First-principles data

SevenNet-l3i5 (machine-learned potential) run on LaRhIn2 (Cmcm) (remark: without LO-TO splitting) finished: highest Γ-point phonon frequency = 135 cm^-1
HSE06 run on Y2Au2In (Cmmm) finished: softest optical mode frequency at q = 0 (negative if unstable) = 65.49 cm^-1
LDA run on YHfZr2N (P4/mmm) finished: calculated band-gap energy = 0.00 eV
optB86b-vdW run on ordered AlP0.4Sb0.6 (I-4m2) finished: harmonic average of the effective mass of holes over crystal directions = 0.230 m₀